formula	symmetry	theory	shortest distance from Cu to another atom [Å]
CoCu	C2/m	DFT (PBEsol)	2.417